HSE12s run on BaBiO3 [Pm-3m], at 6 GPa finished: average DOS within approximately ±0.2 eV of the Fermi level = 0.116 states/eV per atom
r2SCAN run on MoCu3 [Fm-3m], on the lattice of TiCu3 finished: average DOS within approximately ±0.2 eV of the Fermi level = 0.716 states/eV per atom, mean carrier speed at the Fermi energy = 2.831 10⁵ m/s
vdW-DF run on Nb2ReSe4Te2 [P3m1, no. 156] finished: average DOS within approximately ±0.2 eV of the Fermi level = 0.919 states/eV per atom
r2SCAN run on ordered In0.5Al0.5Te [R-3m, no. 166] finished: average DOS within approximately ±0.2 eV of the Fermi level = 0.163 states/eV per atom, mean carrier speed at the Fermi energy = 7.171 10⁵ m/s, Hill shear modulus = 18.55 GPa, modulus of elasticity (Hill average) = 47.81 GPa, elastic stiffness constant C11 = 73.82 GPa, elastic stiffness constant C12 = 30.81 GPa
TM run on intermetallic RuCo3Pt2Ni2 [P-4m2, no. 115], under 4 GPa pressure finished: average DOS within approximately ±0.2 eV of the Fermi level = 1.169 states/eV per atom, spin polarization near the Fermi level = -20.91 %, maximum local spin moment = 1.754 μB
rev-vdW-DF2 run on copper chromium chloride Cu2CrCl6 [R3, no. 146] finished: average DOS within approximately ±0.2 eV of the Fermi level = 0.830 states/eV per atom, spin polarization near the Fermi level = 90.55 %, maximum local spin moment = 2.566 μB
LAK run on Mo2RhPt [Cmmm], +2.25% shear strain between [100] and [010] finished: average DOS within approximately ±0.2 eV of the Fermi level = 0.664 states/eV per atom, mean carrier speed at the Fermi energy = 5.007 10⁵ m/s, E_strain = 4.164 meV per atom, shearing stress = 3.885 GPa
HSE06 run on vanadium chromium indium boride VCr2InB4 [Pmmm, no. 47] finished: average DOS within approximately ±0.2 eV of the Fermi level = 0.263 states/eV per atom, Hill shear modulus = 115.3 GPa, modulus of elasticity (Hill average) = 296.7 GPa, VRH Poisson's ratio = 0.286, longitudinal wave velocity of the polycrystalline aggregate = 7.479 km/s, transverse sound velocity vt of the polycrystalline aggregate = 4.093 km/s
r2SCAN run on intermetallic NbMo [C2/m, no. 12] finished: average DOS within approximately ±0.2 eV of the Fermi level = 0.619 states/eV per atom, Hill shear modulus = 78.30 GPa, modulus of elasticity (Hill average) = 210.1 GPa, VRH Poisson's ratio = 0.342, longitudinal wave velocity of the polycrystalline aggregate = 5.889 km/s, transverse sound velocity vt of the polycrystalline aggregate = 2.889 km/s
HSE06 run on V2ZnO [Cmcm] finished: average DOS within approximately ±0.2 eV of the Fermi level = 0.336 states/eV per atom
EV93 run on intermetallic YHf2Co3 [P4/mmm, no. 123] (remark: doubtful) finished: average DOS within approximately ±0.2 eV of the Fermi level = 0.420 states/eV per atom, maximum local spin moment = 1.007 μB
PBEsol+SOC run on intermetallic Co2AuSn [P4/mmm, no. 123] finished: average DOS within approximately ±0.2 eV of the Fermi level = 0.820 states/eV per atom, maximum local spin moment = 0.643 μB, maximum absolute m_orb over all atomic sites = 0.026 μB
r2SCAN run on CN2Nb2Ta [P-3m1, no. 164] finished: average DOS within approximately ±0.2 eV of the Fermi level = 0.420 states/eV per atom
LDA run on Pd2PtB2 [C2] finished: average DOS within approximately ±0.2 eV of the Fermi level = 0.149 states/eV per atom
PBEsol run on Z phase (CrNNb) finished: average DOS within approximately ±0.2 eV of the Fermi level = 0.387 states/eV per atom, Hill shear modulus = 175.0 GPa, modulus of elasticity (Hill average) = 441.1 GPa, elastic stiffness constant C11 = 566.9 GPa, elastic stiffness constant C12 = 267.6 GPa, elastic stiffness constant C13 = 141.8 GPa
PBEsol run on intermetallic MgTaRuPt [F-43m, no. 216] finished: average DOS within approximately ±0.2 eV of the Fermi level = 0.782 states/eV per atom, mean carrier speed at the Fermi energy = 3.245 10⁵ m/s
r2SCAN run on ordered Mg0.5Zn1.5La [P4/mmm, no. 123], shear strain of +4.5% between the [110] and [001] directions finished: average DOS within approximately ±0.2 eV of the Fermi level = 0.759 states/eV per atom, E_strain = 4.323 meV per atom, shearing stress = 1.333 GPa
PBEsol run on intermetallic ScPt2Sn [Cmcm, no. 63] (remark: doubtful) finished: average DOS within approximately ±0.2 eV of the Fermi level = 0.407 states/eV per atom
PBEsol run on intermetallic CoAg4Cu3 [P3m1, no. 156], -0.75% isotropic strain within the (10-10) plane finished: average DOS within approximately ±0.2 eV of the Fermi level = 0.504 states/eV per atom, spin polarization near the Fermi level = -41.75 %, maximum local spin moment = 1.766 μB, E_strain = 0.932 meV per atom, average in-plane stress (tensile positive) = -1.383 GPa
LDA run on yttrium germanide YGe2 [I41/amd, no. 141] finished: average DOS within approximately ±0.2 eV of the Fermi level = 0.323 states/eV per atom
LDA (VWN) run on intermetallic Fe3Pd [P2/m, no. 10] finished: average DOS within approximately ±0.2 eV of the Fermi level = 0.856 states/eV per atom, mean carrier speed at the Fermi energy = 3.155 10⁵ m/s, spin polarization near the Fermi level = -46.62 %, maximum local spin moment = 2.648 μB
GAM run on magnesium nickel gallium oxide Mg2NiGaO6 [R3, no. 146], -1% isotropic strain within the (0001) plane finished: average DOS within approximately ±0.2 eV of the Fermi level = 0.559 states/eV per atom, spin polarization near the Fermi level = -87.21 %, maximum local spin moment = 0.205 μB
MGGAC run on intermetallic Mn2Fe5Pd [P4mm, no. 99] finished: average DOS within approximately ±0.2 eV of the Fermi level = 0.705 states/eV per atom, spin polarization near the Fermi level = -20.58 %, maximum local spin moment = 3.575 μB
PBEsol+SOC run on MgLuNi2P2 [P-3m1], on the lattice of MgLaNi2P2 finished: average DOS within approximately ±0.2 eV of the Fermi level = 0.596 states/eV per atom